Simulation summary

| formula | space group | case | functional | remark | E$_f$ [eV per atom] |
|---|---|---|---|---|---|
| CoNiAl2 | P4/mmm | - | DFT (PBE) | - | -0.62 |
| tetragonal C2 Ta1 W1 | #123 | - | DFT (PBEsol) | - | -0.24 |
| Au6InSn | P4/mmm | - | LAK | - | 0.00 |
| InAl2GaAs3Sb | P1 | P1 order with 54% unlike pairs | r2SCAN meta-GGA | - | -0.44 |
| cubic Cd1 I8 Na6 | #225 | - | DFT-LDA | doubtful: it includes the strain energy of another functional's geometry | -1.40 |
| trigonal Al2 B2 N3 P1 | #156 | - | PET-OMat-S (machine-learned potential) | - | -0.80 |
| rhombohedral Bi2 Fe1 O6 Ru1 | #146 | - | DFT-LDA | doubtful: it includes the strain energy of another functional's geometry | -1.37 |
| Cr2Ga | I4/mmm | - | r2SCAN meta-GGA | - | 0.12 |